When an O atom (bonded to 2 In and 1 Zn at 1.90 to 2.12 Å) in amorphous InZnO_x (In/Zn = 1/3) (defect-free, quenched sample 5) is calculated with HSE06 on r²SCAN geometries (remark: such values missed their lab check; a learned potential made the glass), the quadrupole coupling C_Q of ¹⁷O is -3.14 MHz.

When an O atom (bonded to 1 Ga and 3 Zn at 1.84 to 2.34 Å) in amorphous GaZnO_x (Ga/Zn = 1/2) (defect-free, quenched sample 4) is calculated with r2SCAN (remark: such values missed their lab check; a learned potential made the glass), the quadrupole coupling C_Q of ¹⁷O is -2.72 MHz and the field-gradient asymmetry η is 0.68.

When an O atom (bonded to 3 Ga; 2.84 Å from the defect) at interstitial H (charge -1; as a hydroxyl; nearest metals Ga at 2.4 Å, Ga at 2.6 Å, Ga at 2.6 Å, Ga at 2.7 Å and Ga at 2.8 Å) in non-crystalline Ga₂O₃ is calculated with LAK on r²SCAN geometries (remark: such values missed their lab check; a learned potential made the glass; metals trap two of the electrons; includes a lasting rearrangement of the glass), the quadrupole coupling C_Q of ¹⁷O is 5.50 MHz.

When an O atom (bonded to 1 In, 2 Ga and 1 Zn at 1.90 to 2.39 Å) in a-InGaZnO (In:Ga:Zn = 1:4:1) (defect-free, quenched sample 8) is calculated with r2SCAN (remark: such values missed their lab check; a learned potential made the glass), the quadrupole coupling C_Q of ¹⁷O is -3.83 MHz and the field-gradient asymmetry η is 0.85.

We ran r2SCAN on an O atom (bonded to 2 In and 1 Ga at 1.88 to 2.09 Å) in amorphous InGaO_x (In/Ga = 1/5) (defect-free, quenched sample 7) (remark: such values missed their lab check; a learned potential made the glass) and found that its quadrupole coupling C_Q of ¹⁷O is 5.88 MHz and its field-gradient asymmetry η is 0.55.

We ran LAK on r²SCAN geometries on an O atom (bonded to 3 In and 1 Ga; 2.77 Å from the defect) at interstitial H (charge -1; as a hydroxyl; nearest metals In at 2.5 Å, Ga at 2.7 Å, In at 2.8 Å, In at 2.8 Å and Ga at 2.9 Å) in amorphous InGaO_x (In/Ga = 2/1) (remark: such values missed their lab check; a learned potential made the glass; it may ionize in a larger cell; metals trap two of the electrons, and in HSE06 such forms are almost never as stable as charge +1; includes a lasting rearrangement of the glass) and found that its quadrupole coupling C_Q of ¹⁷O is 1.88 MHz.

We ran HSE06 on r²SCAN geometries on an O atom (bonded to 3 In; 2.82 Å from the defect) at interstitial H (charge -1; as H on metal; nearest metals In at 1.8 Å, In at 2.1 Å, In at 2.8 Å, In at 2.9 Å and In at 3.5 Å) in amorphous In-Ga oxide (In:Ga = 3:1) (remark: such values missed their lab check; a learned potential made the glass; usually not the lowest form at this charge) and found that its quadrupole coupling C_Q of ¹⁷O is 3.34 MHz.

We ran r2SCAN on an O atom (bonded to 4 In; 3.26 Å from the defect) at interstitial H (charge -1; as a hydroxyl; nearest metals In at 2.6 Å, Ga at 2.6 Å, In at 2.6 Å, In at 2.6 Å and Ga at 2.9 Å) in a-InGaZnO (In:Ga:Zn = 3:2:1) (remark: such values missed their lab check; a learned potential made the glass; it may ionize in a larger cell; metals trap two of the electrons, and in HSE06 such forms are almost never as stable as charge +1) and found that its quadrupole coupling C_Q of ¹⁷O is -1.53 MHz and its field-gradient asymmetry η is 0.87.

We ran r2SCAN on an O atom (bonded to 1 Ga and 2 Zn; 2.92 Å from the defect) at an O vacancy holding one H (charge +1; as H on metal; the missing O was bonded to 3 In and 1 Ga; nearest metals Ga at 1.7 Å, In at 2.4 Å, In at 2.4 Å, In at 2.8 Å and Zn at 3.5 Å) in a-InGaZnO (In:Ga:Zn = 5:1:6) (remark: such values missed their lab check; a learned potential made the glass) and found that its quadrupole coupling C_Q of ¹⁷O is 5.29 MHz and its field-gradient asymmetry η is 0.33.

We ran r2SCAN on an O atom (bonded to 1 Ga and 3 Zn; 2.48 Å from the defect) at an O vacancy with one H 3.9 Å away (charge -1; as H on metal; the missing O was bonded to 1 In and 2 Ga; the metals nearest to the vacant site are In at 1.4 Å, Ga at 1.7 Å, Zn at 2.2 Å, Ga at 2.8 Å and Zn at 3.6 Å) in a-InGaZnO (In:Ga:Zn = 1:2:1) (remark: such values missed their lab check; a learned potential made the glass; metals trap two of the electrons, and in HSE06 such forms are almost never as stable as charge +1; the sign means little, as η is near 1) and found that its quadrupole coupling C_Q of ¹⁷O is 2.36 MHz and its field-gradient asymmetry η is 0.91.

When an O atom (bonded to 1 In, 1 Ga and 2 Zn; 2.78 Å from the defect) at an O vacancy with one H 2.7 Å away (charge -1; as H on metal; the missing O was bonded to 1 In and 3 Zn; the metals nearest to the vacant site are In at 1.4 Å, Zn at 2.2 Å, Zn at 2.4 Å, Zn at 3.0 Å and In at 3.2 Å) in non-crystalline InGaZnO₄ is calculated with HSE06 on r²SCAN geometries (remark: such values missed their lab check; a learned potential made the glass; metals trap two of the electrons, and in HSE06 such forms are almost never as stable as charge +1; includes a lasting rearrangement of the glass), the quadrupole coupling C_Q of ¹⁷O is 3.88 MHz.

We ran r2SCAN on an O atom (bonded to 3 In and 1 Zn at 2.00 to 2.21 Å) in amorphous InZnO_x (In/Zn = 2/1) (defect-free, quenched sample 6) (remark: such values missed their lab check; a learned potential made the glass) and found that its quadrupole coupling C_Q of ¹⁷O is 3.17 MHz and its field-gradient asymmetry η is 0.43.

When an O atom (bonded to 1 In and 2 Ga; 3.92 Å from the defect) at an O vacancy (charge +2; the missing O was bonded to 2 In and 1 Ga; nearest metals Ga at 2.1 Å, In at 2.2 Å, In at 2.3 Å, In at 3.2 Å and Zn at 3.3 Å) in a-InGaZnO (In:Ga:Zn = 3:1:1) is calculated with LAK on r²SCAN geometries (remark: such values missed their lab check; a learned potential made the glass; includes a lasting rearrangement of the glass), the quadrupole coupling C_Q of ¹⁷O is 4.21 MHz.

We ran r2SCAN on an O atom (bonded to 3 In and 1 Zn; 2.58 Å from the defect) at an O vacancy with one H 2.1 Å away (charge -1; as H on metal; the missing O was bonded to 3 In and 1 Zn; the metals nearest to the vacant site are In at 1.6 Å, In at 1.8 Å, Zn at 2.4 Å, In at 2.8 Å and In at 3.5 Å) in a-InGaZnO (In:Ga:Zn = 10:1:1) (remark: such values missed their lab check; a learned potential made the glass; it may ionize in a larger cell; metals trap two of the electrons, and in HSE06 such forms are almost never as stable as charge +1) and found that its quadrupole coupling C_Q of ¹⁷O is -2.78 MHz and its field-gradient asymmetry η is 0.81.

When an O atom (bonded to 1 Ga and 3 Zn; 3.34 Å from the defect) (the higher in coupling of 2 such) at interstitial H (charge -1; as a hydroxyl; nearest metals Zn at 2.4 Å, Ga at 2.4 Å, Zn at 2.4 Å, Zn at 2.6 Å and Ga at 3.2 Å) in amorphous GaZnO_x (Ga/Zn = 1/1) is calculated with r2SCAN (remark: such values missed their lab check; a learned potential made the glass; metals trap two of the electrons; includes a lasting rearrangement of the glass; the sign means little, as η is near 1), the quadrupole coupling C_Q of ¹⁷O is -2.04 MHz and the field-gradient asymmetry η is 0.99.

We ran r2SCAN on an O atom (bonded to 2 Ga and 2 Zn; 2.80 Å from the defect) at an O vacancy (charge 0; the missing O was bonded to 2 Ga and 1 Zn; nearest metals Ga at 1.4 Å, Ga at 1.5 Å, Zn at 2.1 Å, Zn at 3.1 Å and Ga at 3.1 Å) in amorphous GaZnO_x (Ga/Zn = 2/1) (remark: such values missed their lab check; a learned potential made the glass; the sign means little, as η is near 1) and found that its quadrupole coupling C_Q of ¹⁷O is -3.63 MHz and its field-gradient asymmetry η is 0.95.